Simulation summary

formula, functional, remark, result
amorphous As12Te50S38, r2SCAN+rVV10, a learned potential made the glass, harmonic specific heat at 500 K 0.287 J/g·K; harmonic specific heat at 600 K 0.289 J/g·K
Ti22.7Nb6.3Bi4O67.1 glass, r2SCAN+rVV10, a learned potential made the glass, harmonic specific heat at 500 K 0.620 J/g·K; harmonic specific heat at 600 K 0.642 J/g·K
amorphous Si57B43 at 2.171 g/cm³, r2SCAN+rVV10, a learned potential made the glass, harmonic specific heat at 500 K 1.04 J/g·K; harmonic specific heat at 600 K 1.09 J/g·K
Zn16.1Ge11W7.3In2.2O63.4 glass, r2SCAN+rVV10, a learned potential made the glass, harmonic specific heat at 500 K 0.492 J/g·K; harmonic specific heat at 600 K 0.510 J/g·K
arsenic-tellurium glass (19 at.% As and 81 at.% Te), r2SCAN+rVV10, a learned potential made the glass, harmonic specific heat at 100 K 0.176 J/g·K; harmonic specific heat at 150 K 0.194 J/g·K; harmonic specific heat at 200 K 0.201 J/g·K; harmonic specific heat at 250 K 0.205 J/g·K; harmonic specific heat at room temperature 0.207 J/g·K; harmonic specific heat at 400 K 0.209 J/g·K
"glassy iron-gallium-phosphorus (74 at.% Fe, 5 at.% Ga and 21 at.% P)", r2SCAN, a learned potential made the glass, harmonic specific heat at 500 K 0.468 J/g·K; harmonic specific heat at 600 K 0.474 J/g·K
Sn21.3In5.7Si3.3W3O66.7 glass, r2SCAN+rVV10, a learned potential made the glass, harmonic specific heat at 500 K 0.447 J/g·K; harmonic specific heat at 600 K 0.464 J/g·K
Si39.9O20.4N39.6 glass, r2SCAN+rVV10, a learned potential made the glass, harmonic specific heat at 100 K 0.175 J/g·K; harmonic specific heat at 150 K 0.326 J/g·K; harmonic specific heat at 200 K 0.465 J/g·K; harmonic specific heat at 250 K 0.589 J/g·K; harmonic specific heat at room temperature 0.693 J/g·K; harmonic specific heat at 400 K 0.852 J/g·K
Si21.2O57.9Ca6.7Mg3.6Na8.1Li2.4 glass, r2SCAN+rVV10, a learned potential made the glass, harmonic specific heat at 100 K 0.325 J/g·K; harmonic specific heat at 150 K 0.491 J/g·K; harmonic specific heat at 200 K 0.620 J/g·K; harmonic specific heat at 250 K 0.722 J/g·K; harmonic specific heat at room temperature 0.803 J/g·K; harmonic specific heat at 400 K 0.919 J/g·K
"antimony-phosphorus-sulfur glass (8 at.% Sb, 13 at.% P and 79 at.% S)", r2SCAN+rVV10, a learned potential made the glass, harmonic specific heat at 500 K 0.602 J/g·K; harmonic specific heat at 600 K 0.612 J/g·K
"glassy tungsten-aluminum-tantalum (75 at.% W, 18 at.% Al and 7 at.% Ta)", r2SCAN, a learned potential made the glass; some cells are partly ordered, harmonic specific heat at 500 K 0.157 J/g·K; harmonic specific heat at 600 K 0.158 J/g·K
Al34.2Mg8.5O52.1N5.2 glass, r2SCAN+rVV10, a learned potential made the glass, harmonic specific heat at 500 K 1.03 J/g·K; harmonic specific heat at 600 K 1.08 J/g·K